First-principles data

| crystal | symmetry | case | functional | remark | result |
|---|---|---|---|---|---|
| shorted capacitor of monoclinic (P21/c) HfO2 (001) between RuAl(110) electrodes | - | 8 cation planes thick, clamped to the polar phase's lattice, twofold axis a along the polar phase's long axis, CsCl-type RuAl strained to fit the film, abrupt single-domain model | LDA on r2SCAN+rVV10 geometries | the same calculation in HSE06 missed its lab check | Schottky barrier for electrons, averaged over the two electrodes 1.20 eV; (Φp,top + Φp,bottom)/2 2.78 eV |
| Ca and Si co-doped wurtzite GaN (8.33% and 8.33% of cation sites, respectively) | - | (0001) film, 0% biaxial strain, one Ga40Ca4Si4N48 SQS, single-domain | r2SCAN meta-GGA | not checked against measurements | piezoelectric stress constant e33 0.73 C m⁻²; piezoelectric stress constant e31 -0.37 C m⁻²; piezoelectric stress constant e15 -0.31 C m⁻²; e31,f -0.59 C m⁻² |
| gaseous SbCl3(NMe3) | - | name: trichloro(trimethylamine)antimony | binary-encounter-Bethe (BEB) theory on Hartree-Fock orbitals with an ωB97M-V threshold | this method missed its lab check | maximum total EI cross section 23.3 Å² |
| electron-impact appearance of py⁺ from gaseous Co(CO)(NO)(py), with neutral Co(CO)(NO) and 2 e⁻ as co-products | - | py: pyridine | PBE0-D3(BJ)//ωB97X-D3(BJ) | not checked against measurements | thermochemical threshold at 0 K 10.24 eV |
| Ga dangling bond with N_3 back-bonding and an added O, near the Si3N4/GaN interface on the polar faces | - | distance from interface 1 0.6 Å, within GaN, (0001) Ga-face in contact with Si3N4 | r2SCAN meta-GGA | one site in one model; a metastable level in HSE06; the glass itself may hold the carrier; a lower structure may be missing; the passivant also bonds to other atoms; the defect moves or rebonds away from this site; the same calculation in HSE06 missed its lab check | trap energy ET − EV for the 0/-1 transition, with respect to the GaN valence band 0.17 eV |
| W | Im-3m | randomly placed Sn atoms on W sites, 6.0 per 100 lattice sites | DFT (PBEsol) | - | D_calc 18.9 g/cm³; ΔV/V0 vs. the defect-free crystal with equal site count (uncertainty ≥ 0.5 percentage points) 1.5 % |
| rhombohedral perovskite LaAlO3 | - | Al-site Ga | r2SCAN meta-GGA | this charge state isn't settled | minimum Ga–O interatomic distance in charge state +1 1.94 Å; Ga dopant offset from the lattice site at q = +1 0.02 Å |
| amorphous In-Ga-Zn oxide (In:Ga:Zn = 5:1:6) | - | In atom (neighbours O at 2.10, 2.15, 2.27, 2.29 and 2.38 Å; H at 2.02 Å; nearest metal In at 3.31 Å; 2.02 Å from the defect) at an O vacancy holding one H (charge 0; as H on metal; the missing O was bonded to 2 In and 2 Zn; nearest metals In at 1.6 Å, In at 2.1 Å, Zn at 2.3 Å, Zn at 3.1 Å and Zn at 3.5 Å) | LAK on r2SCAN geometries | not checked against measurements; a learned potential made the glass; it may ionize in a larger cell; the isotropic part lacks core polarization; this form is never the stable one in HSE06 | isotropic part of the ¹¹⁵In hyperfine tensor 32.4 MHz; weakest principal hyperfine coupling to the indium-115 nucleus 26.7 MHz; second-strongest principal hyperfine coupling to the indium-115 nucleus 27.8 MHz; principal ¹¹⁵In hyperfine coupling constant of greatest magnitude 42.7 MHz |
| OH-terminated m-ZrO2(-111) (4.5 bridging OH nm⁻²) | - | Ga atom (bonded to 3 C, and to O of the surface) of intact adsorbed GaEt3, adsorption density 0.75 nm⁻² | PBEsol ΔSCF on r2SCAN+rVV10 geometries | its lab check passed, but had no case like this; its calibration, in a metal, may not carry over; a bond of the surface opens | EB(Ga 2p3/2) (adsorbate-free surface E_vac = 0, calibrated to one experimental line) 1120.51 eV |
| non-crystalline HfO2 layer over a non-crystalline InGaZnO4 underlayer | - | O atom (bonded to 2 Ga at 1.86 to 1.91 Å, 1 Zn at 1.93 Å and 1 In at 2.27 Å; 4.5 Å from the defect's centre; 4.8 Å into the amorphous InGaZnO4 from the interface) at an O vacancy with added 2 H (charge +2; 5.1 Å into the amorphous InGaZnO4 from the interface) in a stack | HSE06 ΔSCF | atoms' shifts narrowly missed their lab check; one small model of the interface; includes a wider rearrangement of the stack; the passivant doesn't stay bonded at the defect | O 1s CLS vs. mean BE inside defect-free a-InGaZnO4 0.48 eV |
| gas-phase ligand-exchange intermediate (reactants TaF5 + In(CH3)3, products Ta(CH3)F4 + In(CH3)2F) | - | singlet, with both the reactant and the product bonds | ωB97X-D3(BJ) | - | length of the Ta–F bond that is cleaved in the reaction 2.00 Å; Ta-F Mayer bond order (bond broken by the reaction) 0.64; length of the In–C bond that is cleaved in the reaction 2.39 Å; In-C Mayer bond order (bond broken by the reaction) 0.42; r_Ta–C (bond formed during the reaction) 2.36 Å; bond order (Mayer) of the Ta–C bond formed on going from reactants to products 0.68 |
| V_O near the interface of m-ZrO2 (001) over amorphous SiO2 | - | distance to interface 2 = 0.6 Å, in a-SiO2, nearest neighbors 1 × Si, 1 × Zr | HISS | one site in one model; shallow levels aren't counted | stable charge state (EF at VBM of monoclinic ZrO2) 2 e; most stable charge state with the Fermi level at the conduction-band minimum of monoclinic ZrO2 -1 e |
| nitrided SiO2 on the polar faces of 4H-SiC | - | C atom (bonded to 3 Si at 1.80 to 1.82 Å; 1.9 Å from the defect's centre; 3.4 Å into the 4H-SiC from the interface at the C face (000-1) of 4H-SiC) at interstitial H (charge -1; 2.1 Å into the 4H-SiC from the interface at the C face (000-1) of 4H-SiC) in a stack | PBEsol ΔSCF on HSE06 geometries | atoms' shifts narrowly missed their lab check; one small model of the interface | C 1s core-level shift (CLS) referenced to the average binding energy inside the 4H-SiC with the defect absent -1.66 eV; initial-state C 1s CLS vs. the mean line of the defect-free 4H-SiC interior -1.48 eV; final-state shift ΔE_final(C 1s) vs. the mean line inside defect-free 4H-SiC -0.18 eV |
| polar orthorhombic (Pca21) HfO2 with Ti on 12.5% of the cation sites | - | (111) film at 0% biaxial strain, one quasi-random Hf28Ti4O64 cell, uniform polarization reversal with the polar and spacer layers swapping roles | r2SCAN+rVV10 | - | cell volume per cation at the saddle point 33.99 Å³; computed energy band gap (at the transition state) 3.68 eV |
| rutile GeO2 | - | Ge-site Cu, charge -2, spin 1/2, about C2h symmetry, nucleus: O with 2 Ge at 1.82 to 1.83 Å and 1 Cu at 1.95 Å, 1.95 Å from the atom with the most spin, mean of 2 alike | HSE06 hybrid DFT | - | p-orbital spin population in the atom's PAW sphere 0.046 electrons |
| H interstitial in amorphous In-Sn-O (In:Sn = 5:1) | - | sample #6, 155 atoms | r2SCAN meta-GGA | a learned potential made the glass; not checked against measurements; the RPA puts such levels lower in energy | energy below the CB edge at which the formation energies of the most stable +1 site and the most stable -1 site cross (hydride only for charge -1) -1.64 eV |
| bilayer of ZrSSe (S-Zr-Se from the bottom) on GaSe sliding from AbbA BaC to AbbA CbA stacking | - | sites labeled bottom to top, uppercase for anions and lowercase for cations, strained to the same lattice parameter | DFT-LDA | not checked against measurements; the LDA lacks long-range dispersion | interlayer binding energy (in AbbA CbA stacking) 11.26 meV/Å² |
| perovskite-type BaTiO3 in which lanthanum replaces 4 of the barium atoms and aluminum replaces 4 of the titanium atoms in 8 formula units | - | one SQS cell, zero stress, Cc symmetry | DD-PBE0 on r2SCAN+rVV10 geometries | not checked against measurements | computed energy band gap 3.83 eV |
| RhCl3 adsorbed on Rh(111) precovered with 9.9 Si per nm² | - | 1.01 nm² cell | r2SCAN+rVV10//rev-vdW-DF2 | the same calculation in rev-vdW-DF2 missed its lab check on clean surfaces; a bond is so stretched that an adsorbate may be little more than its pieces; it may split as it lands; the slab's lower magnetic state isn't used | adsorption energy, with more negative values meaning stronger binding -7.21 eV |
| cubic SrTiO3 | - | Ti-site Ge | HSE06 hybrid DFT | a further charge may be stable | stable dopant charge state q (the only one) 0.00 e |
| single aluminum adatom on a bare InAs(110) surface | - | - | transition-state theory on PBEsol with r2SCAN+rVV10's prefactor | the same calculation in r2SCAN+rVV10 missed its lab check on barriers; the adatom is metastable, as it's lower once it enters or rearranges the surface | adatom hop rate per path along the second-easiest diffusion direction at 25 °C 0.0066 s⁻¹; adatom hop rate per path along the second-easiest diffusion direction at 100 °C 6.6 s⁻¹; adatom hop rate per path along the second-easiest diffusion direction at 250 °C 18000 s⁻¹; adatom hop rate per path along the second-easiest diffusion direction at 400 °C 1.4e+06 s⁻¹ |
| bare p(2×2) buckled-dimer (100) surface of germanium modified by adding 4.7 HBr per square nanometer | - | recoil ejection of Br from the surface, 1.28 nm² slab at 0 K, outermost Br launched along the outward normal, 1 bond to substrate Ge | r2SCAN molecular dynamics | this method missed its lab check on differences between elements' cohesive energies; from the kinematics of one elastic head-on hit from behind, so not a sputtering threshold | minimum He ion energy needed to transfer the threshold recoil energy 21.5 eV; minimum Ne ion energy needed to transfer the threshold recoil energy 6.06 eV; minimum Ar ion energy needed to transfer the threshold recoil energy 4.39 eV; minimum Kr ion energy needed to transfer the threshold recoil energy 3.90 eV; minimum Xe ion energy needed to transfer the threshold recoil energy 4.15 eV; electron energy Ee required to produce the threshold recoil in a head-on elastic collision 126 keV |
| amorphous In-Ga-Zn oxide (In:Ga:Zn = 1:1:2) | - | O atom (bonded to 4 Zn; 3.96 Å from the defect) at an O vacancy (charge 0; the missing O was bonded to 2 In and 2 Zn; nearest metals Zn at 1.6 Å, In at 1.9 Å, In at 2.4 Å, Zn at 2.6 Å and Ga at 3.3 Å) | r2SCAN meta-GGA | such values missed their lab check; a learned potential made the glass | C_Q (e²qQ/h) of ¹⁷O -1.77 MHz; asymmetry parameter η of the electric field gradient tensor 0.76 |
| S-covered Mo(211) at a coverage of 2.1 S atoms/nm², starting from the clean surface | - | surface unit cell of 0.97 nm² | r2SCAN+rVV10 | r2SCAN+rVV10's magnetism here may be an artefact; this method missed its lab check on level shifts | work function (WF) 4.32 eV; ΔWF vs. unmodified surface 0.12 eV |
| tetragonal WSi2 | I4/mmm, #139 | Si-site Hf | PBEsol on r2SCAN geometries | not checked against measurements; may not be converged with the cell's size | defect formation energy of dissolved Hf, chemical potentials fixed by bulk Hf and bulk Si 2.17 eV |
| the aqueous cleavage of the Sn-O bond of SnF3-OSn(OH)3 (a cluster model of SnO2) by HF with H3O⁺ | - | 3 further explicit waters, etchant at 1 mol/L, its parts already together, a path on which the metal first binds the new group | B3LYP-D4/C-PCM | this method missed its lab check; the metal has fewer neighbors than in many solids, so may react far more easily than its film; the metal may hold too few waters; ωB97M-V's barriers on metals are below measured ones; forms with a further bridge, which can be much lower, were left out | free energy rise between the two structures that determine the ωB97M-V barrier (25 °C) 74.8 kJ mol⁻¹ |
| O vacancy near the interface of a-HfO2 on ML MoS2 | - | interface 2, 4.3 Å into a-HfO2, site CN = 4 (Hf), εF at VBM of ML-MoS2, μ set by the O2 molecule | HISS | one site in one model; not checked against measurements | formation energy (q = +1) 2.75 eV |
| galena (PbS) | - | Pb-site Sb, optimal growth conditions for doping, Sb at 0 eV and Pb at -0.76 eV on a chemical-potential scale where the pure elements are 0 | r2SCAN+rVV10 with HSE06 band edges + a hydrogenic model with r2SCAN's band mass | not checked against measurements | formation energy at the VBM for charge state 0 0.75 eV |
| cubic In3AlAs4 | P-43m, #215 | Al-site Be, ordered phase of the alloy | DD-RSH-CAM | this method missed its lab check | maximum stable charge state, q_max 0.00 e; lower limit of the stable charge states -1 e |
| wurtzite BeO | - | Be-site Li complexed with O-site F, charge 0, atom: O with 3 Be at 1.58 to 1.59 Å and 1 Li at 1.79 Å, 1.8 Å from the defect | r2SCAN ΔSCF | such values missed their lab check | ΔBE(O 1s) vs. defect-free bulk -0.86 eV; initial-state contribution to the O 1s core-level shift relative to the perfect crystal -0.97 eV; final-state contribution to the O 1s core-level shift relative to the perfect crystal 0.11 eV |
| amorphous mixed oxide of indium, gallium and zinc in the atomic proportions 3:2:1 | - | O atom (bonded to 3 Ga; to 1 In and 2 Ga without the defect; 1.95 Å from the defect) at interstitial H (charge -1; as a hydroxyl; nearest metals Ga at 2.4 Å, Ga at 2.5 Å, In at 2.6 Å, In at 2.9 Å and Ga at 3.3 Å) | LAK on r2SCAN geometries | such values missed their lab check; a learned potential made the glass; metals trap two of the electrons, and in HSE06 such forms are almost never as stable as charge +1 | C_Q (e²qQ/h) of ¹⁷O 3.54 MHz |
| monoclinic HfO2 | - | Hf-site Ti complexed with O-site C, charge -2, on the O site with 4 Hf at 2.14 to 2.25 Å, atom: Hf with 6 O at 2.06 to 2.27 Å and 1 C at 2.17 Å, 2.2 Å from the defect | HSE06 ΔSCF on r2SCAN geometries | such values missed their lab check, which had only other elements; the frozen core may make Hf's shifts 10 to 20% too large | ΔBE(Hf 4f) vs. defect-free bulk -1.27 eV |